DFT results

Q: What does MEAM (force field) give for Co2NiAl in Fm-3m (+1.6% [111] uniaxial strain)?
A: The volume per atom is 11 A^3/atom.